Calculated properties

According to PBEsol0, In2Ga2SbAs3 in #160 has a calculated band gap of 0.58 eV.
According to DFT-HSE06, Ba2STe in P4/mmm has a calculated band gap of 2.53 eV.
According to GLLB-SC, InAl2GaBAs5 in Cm (+2% biaxial strain in the (001) plane) has a calculated band gap of 1.07 eV.
At the WC level, SrAl2Ge2O8 in #147 shows a calculated band gap of 3.91 eV.
At the DFT-HSE06 level, V3Cu in #65 (at 5 GPa) shows a calculated band gap of 0.00 eV.
According to r²SCAN-L, Sn2GeSi9 in P3m1 has a calculated band gap of 0.00 eV.
In the lab, In2O3 (cubic, Ia-3) shows a band gap of 2.8 eV (direct). At the PBE0 level, Rh2O3(II)-type indium oxide shows a calculated band gap of 3.20 eV.
At the HSEsol level, Y2ZnC in P63/mmc shows a calculated band gap of 0.00 eV.
According to HISS, ZrSc3Ag4Ga4 in C2/m has a calculated band gap of 0.00 eV.
At the AM05 level, Zn6S3Se2Te in #160 shows a calculated band gap of 0.30 eV.
At the DD-r²SCANH level, Rb2LiRhBr6 in #164 shows a calculated band gap of 4.23 eV.
As measured, unstrained MgO (magnesia, Fm-3m) has a band gap of 7.8 eV. At the DFT-HSE06 level, magnesium oxide in #225 (-0.8% uniaxial strain along [110]) shows a calculated band gap of 6.57 eV.
According to DFT-HSE06, MgZn4S3Se2 in #160 (on the lattice of CdZn4S3Se2) has a calculated band gap of 2.62 eV.
At the DFT-HSE06 level, TiAgCl6 in #2 (remark: doubtful: it relaxed to a cell whose proportions differ from the given one's by over 8%) shows a calculated band gap of 1.05 eV.
At the optB88-vdW level, barium hexafluoronickelate(IV) in #166 (+2% uniaxial strain along [1-100]) shows a calculated band gap of 1.54 eV.
According to DFT-PBEsol, MgAl2Te4 in P4/nbm (remark: doubtful: the gap is so narrow that the bands may be crossed or inverted) has a calculated band gap of 0.03 eV.
According to GLLB-SC, Cd2GeSiAs4 in #82 (at 6 GPa) has a calculated band gap of 1.17 eV.
According to rSCAN, Hf2Nb2NiPd in #99 has a calculated band gap of 0.00 eV.
According to DFT-HSE06, Sr2Pt2Si5Ge in #38 has a calculated band gap of 0.00 eV.
According to revTPSS, ordered AlSb0.6As0.4 in #8 has a calculated band gap of 1.10 eV.
At the DFT-HSE06 level, LiAuH2 in #166 (-1% uniaxial strain along [11-20]) shows a calculated band gap of 0.88 eV.
At the HISS level, TiNb2N3 in #8 shows a calculated band gap of 0.00 eV.
At the r²SCAN+SOC level, Sc2CF2 in #166 shows a calculated band gap of 1.23 eV.
According to evGW@r²SCAN, KAuICl in #160 has a calculated band gap of 6.64 eV.
According to DFT-HSE06, K3HCl2 in #164 (+1.5% uniaxial strain along [11-20]) has a calculated band gap of 4.64 eV.
At the PBEsol+D3(BJ) level, Ca6S5Se in #12 shows a calculated band gap of 2.25 eV.
At the DFT-HSE06 level, K2CdZrO4 in #82 (remark: doubtful: it relaxed to a cell whose proportions differ from the given one's by over 8%) shows a calculated band gap of 4.20 eV.
At the DFT-PBEsol level, Hg3S2Se in #115 shows a calculated band gap of 0.00 eV.
According to vdW-DF-cx, NiZn2Si in #119 (on the lattice of NiCu2Si) has a calculated band gap of 0.00 eV.
According to r²SCANh, InB4NP4 in #160 has a calculated band gap of 1.22 eV.
At the DFT-HSE06 level, NbNiSn in F-43m (at 3 GPa) shows a calculated band gap of 0.00 eV.
At the mBEEF level, RuB in P63/mmc shows a calculated band gap of 0.00 eV.